Computed values

Compound  Space group  Case  Theory  Remark  d(W–C) of the most stretched bond at compressive strain ε$_{c}$ = 16% [Å]  d(W–C) of the most stretched bond at compressive strain ε$_{c}$ = 17% [Å]  d(W–C) of the most stretched bond at compressive strain ε$_{c}$ = 18% [Å]
WC  P$\bar{6}$m2  structure type WC, compressive load ∥ [10$\bar{1}$0], other σ$_{ij}$ = 0  r2SCAN meta-GGA  past the first instability in r2SCAN  2.227  2.235  2.248